crystal	space group	case	method	remark	result
BaIr	R-3m	-	LDA	doubtful	c-axis Drude plasma frequency 2.223 eV
BaCu2Sn	R-3m	on the lattice of BaAu2Sn	r2SCAN	doubtful	c-axis Drude plasma frequency 1.950 eV
GaIn2Te3	No. 164	under biaxial strain of -2% in the (0001) plane	PBEsol	doubtful	c-axis Drude plasma frequency 6.320 eV; energy difference ΔE with respect to the unstrained lattice 4.162 meV/atom
Cu2TiY	No. 123	-	r2SCAN	-	c-axis Drude plasma frequency 3.220 eV; mean ρ0 × λ over crystal directions 11.85 10⁻¹⁶ Ω m²; in-plane ρ0 × λ (⊥ c) 10.67 10⁻¹⁶ Ω m²; ρ0λ along c 15.21 10⁻¹⁶ Ω m²
Ge2MgSiY	No. 156	-	r2SCAN	doubtful	c-axis Drude plasma frequency 0.966 eV; ρ0λ along c 361.6 10⁻¹⁶ Ω m²
Ti2Y	No. 166	lattice parameters set to YSc2 values	r2SCAN	doubtful	c-axis Drude plasma frequency 1.589 eV
GaHf2Sb3	No. 115	-	PBEsol	doubtful	c-axis Drude plasma frequency 2.188 eV; ρ0λ along c 68.32 10⁻¹⁶ Ω m²
RhPtAl2	P4/mmm	-	r2SCAN	-	c-axis Drude plasma frequency 9.230 eV; mean ρ0 × λ over crystal directions 11.47 10⁻¹⁶ Ω m²; in-plane ρ0 × λ (⊥ c) 19.20 10⁻¹⁶ Ω m²; ρ0λ along c 6.355 10⁻¹⁶ Ω m²; Voigt-Reuss-Hill Poisson ratio ν_VRH 0.312; longitudinal acoustic velocity (polycrystalline average) 5.592 km s⁻¹